Computed values

Crystal; Space group; Case; Theory; Result; experiment
germanium dibromide (GeBr₂); P3̄m1; -; r²SCAN+rVV10; "crystallographic density D_x 4.43 g/cm³; cohesive energy 2.89 eV/atom"; -
BaCuFeSe₃; Ama2; -; r2SCAN; "crystallographic density D_x 5.45 g/cm³; energy relative to the most stable decomposition products 5 meV atom⁻¹; cohesive energy 4.06 eV/atom"; -
HfNbN₂; P4/mmm; without spin polarization; r2SCAN; "crystallographic density D_x 11.13 g/cm³; cohesive energy 7.09 eV/atom; total DOS at the Fermi energy 0.43 per eV per atom"; -
CsTlBaTe₃; Cmcm; -; PBE; "crystallographic density D_x 4.98 g/cm³; energy relative to the most stable decomposition products 43 meV atom⁻¹; cohesive energy 2.93 eV/atom"; -
Ti₅Al₁₁; I4̄m2; -; r2SCAN; "crystallographic density D_x 3.56 g/cm³; energy relative to the most stable decomposition products 9 meV atom⁻¹; cohesive energy 4.39 eV/atom; total DOS at the Fermi energy 0.35 per eV per atom"; -
Li9NSe3; Pm-3m; -; r2SCAN; "crystallographic density D_x 2.81 g/cm³; energy relative to the most stable decomposition products 8 meV atom⁻¹; cohesive energy 3.16 eV/atom"; -
SiH2; Cmcm; -; PBE; "crystallographic density D_x 0.81 g/cm³; energy relative to the most stable decomposition products 32 meV atom⁻¹; cohesive energy 3.00 eV/atom"; -
zirconium pentatelluride (ZrTe₅); Cmcm; -; r²SCAN+rVV10; "crystallographic density D_x 5.95 g/cm³; energy relative to the most stable decomposition products -19 meV atom⁻¹; cohesive energy 3.66 eV/atom; total DOS at the Fermi energy 0.03 per eV per atom"; density 6.102 g/cm³ (X-ray lattice constants)
anti-K2NiF4-type Sr₄P₂O; -; -; r²SCAN+rVV10; "crystallographic density D_x 3.90 g/cm³; energy relative to the most stable decomposition products -32 meV atom⁻¹; cohesive energy 4.34 eV/atom"; -
Gd₂PtHfO₄; P4/mmm; -; PBE; "crystallographic density D_x 10.28 g/cm³; energy relative to the most stable decomposition products 213 meV atom⁻¹; cohesive energy 6.79 eV/atom; total DOS at the Fermi energy 0.01 per eV per atom"; -
manganese distannide (MnSn₂); I4/mcm; -; r²SCAN+rVV10; "crystallographic density D_x 7.84 g/cm³; energy relative to the most stable decomposition products 14 meV atom⁻¹; cohesive energy 3.50 eV/atom; total DOS at the Fermi energy 0.36 per eV per atom"; -
TaOI₂; C2/m; -; r²SCAN+rVV10; "crystallographic density D_x 6.97 g/cm³; energy relative to the most stable decomposition products -15 meV atom⁻¹; cohesive energy 5.00 eV/atom"; -
VMoF6; R-3; -; r²SCAN+rVV10; "crystallographic density D_x 4.31 g/cm³; energy relative to the most stable decomposition products -8 meV atom⁻¹; cohesive energy 4.99 eV/atom"; -
KCu₂AuF₈; C2/m; -; r2SCAN; "crystallographic density D_x 5.22 g/cm³; energy relative to the most stable decomposition products 53 meV atom⁻¹; cohesive energy 3.44 eV/atom"; -
Tl2Fe4O7; Cm; -; r2SCAN; "crystallographic density D_x 6.29 g/cm³; cohesive energy 4.61 eV/atom"; -
SrNiCuGe₂; I4̄m2; -; r2SCAN; "crystallographic density D_x 6.54 g/cm³; cohesive energy 4.06 eV/atom; total DOS at the Fermi energy 0.531 per eV per atom"; -
KSnF₅; Cmcm; -; PBE; "crystallographic density D_x 3.15 g/cm³; cohesive energy 4.00 eV/atom"; -
LaAu₅Sb₂; R3; -; r2SCAN; "crystallographic density D_x 12.50 g/cm³; energy relative to the most stable decomposition products 68 meV atom⁻¹; cohesive energy 3.66 eV/atom; total DOS at the Fermi energy 0.35 per eV per atom"; -
Ba₂BiF; Cmcm; -; r2SCAN; "crystallographic density D_x 5.89 g/cm³; energy relative to the most stable decomposition products 5 meV atom⁻¹; cohesive energy 4.13 eV/atom"; -
Ba4FeTaO8; Cmmm; -; r²SCAN+U; "crystallographic density D_x 6.85 g/cm³; energy relative to the most stable decomposition products -37 meV atom⁻¹"; -
zirconium monobromide (ZrBr); R3m; -; PBE; "crystallographic density D_x 5.11 g/cm³; cohesive energy 4.60 eV/atom; total DOS at the Fermi energy 0.47 per eV per atom"; -
ThNbAsH; P4/nmm; -; PBEsol; "crystallographic density D_x 9.72 g/cm³; total DOS at the Fermi energy 0.67 per eV per atom"; -
CuZn₂GaSe₄; I4̄; -; r²SCAN+rVV10; "crystallographic density D_x 5.48 g/cm³; energy relative to the most stable decomposition products 6 meV atom⁻¹; cohesive energy 3.36 eV/atom"; -
CaBe₂N₂; I4/mcm; -; r2SCAN; "crystallographic density D_x 2.69 g/cm³; energy relative to the most stable decomposition products 21 meV atom⁻¹; cohesive energy 5.10 eV/atom"; -
RbNi₃AlO₈; R3̄m; -; r²SCAN+rVV10; "crystallographic density D_x 3.85 g/cm³; energy relative to the most stable decomposition products -14 meV atom⁻¹; cohesive energy 4.83 eV/atom"; -
AlTi₄N₃ MAX phase; -; -; r2SCAN; "crystallographic density D_x 4.81 g/cm³; energy relative to the most stable decomposition products -24 meV atom⁻¹; cohesive energy 6.23 eV/atom; total DOS at the Fermi energy 0.15 per eV per atom"; density 4.7 g/cm³ (413 MAX phase)
ψ-Au₃In₂; -; -; r2SCAN; "crystallographic density D_x 12.85 g/cm³; cohesive energy 3.23 eV/atom; total DOS at the Fermi energy 0.26 per eV per atom"; -
sodium hexafluoroantimonate (NaSbF₆); R3̄; -; r2SCAN; "crystallographic density D_x 3.54 g/cm³; energy relative to the most stable decomposition products -193 meV atom⁻¹; cohesive energy 3.84 eV/atom"; -
Ni2BeGe2; Pnma; -; r2SCAN; "crystallographic density D_x 7.53 g/cm³; energy relative to the most stable decomposition products 126 meV atom⁻¹; cohesive energy 4.34 eV/atom; total DOS at the Fermi energy 0.32 per eV per atom"; -
La₃AuI₃; P2₁/m; -; PBE; "crystallographic density D_x 6.17 g/cm³; energy relative to the most stable decomposition products 20 meV atom⁻¹; cohesive energy 3.97 eV/atom; total DOS at the Fermi energy 0.80 per eV per atom"; -
LuFeCo; Imma; -; r2SCAN; "crystallographic density D_x 10.52 g/cm³; energy relative to the most stable decomposition products -5 meV atom⁻¹; cohesive energy 4.76 eV/atom; total DOS at the Fermi energy 0.49 per eV per atom"; -
PbCeBr6; P-31c; -; r²SCAN+rVV10; "crystallographic density D_x 4.94 g/cm³; energy relative to the most stable decomposition products 29 meV atom⁻¹; cohesive energy 3.51 eV/atom"; -